First-principles data

TiNbWAl (space group P4mm) by PET-OMat-S (machine-learned potential) => ΔEf -0.23 eV atom⁻¹
Mg2TiO4 (space group P4122) by LDA (remark: doubtful: it includes the strain energy of another functional's geometry) => ΔEf -3.22 eV atom⁻¹ [expt.: Mg2TiO4 (Fd-3m): formation enthalpy -2165 kJ/mol (298 K)]
LuNiPb (space group P-62m) by r²SCAN => ΔEf -0.45 eV atom⁻¹
Ag2 Ge1 Sr2 (space group C2/c) by SOGGA (remark: doubtful: it includes the strain energy of another functional's geometry) => ΔEf -0.34 eV atom⁻¹
RbLiTeCl6 (space group P312) by HSE06 => ΔEf -1.26 eV atom⁻¹
Cd5 Ga2 Mg1 (space group Amm2) by PET-OMat-S (machine-learned potential) (remark: doubtful: it relaxed to a cell whose proportions differ from the given one's by over 8%) => ΔEf 0.00 eV atom⁻¹
Ca4Bi3SbO14 (space group C2/m) by SOGGA11 => ΔEf -1.47 eV atom⁻¹
Al1 Ba2 In7 Ir2 (space group P2/m) by HSE06 => ΔEf -0.53 eV atom⁻¹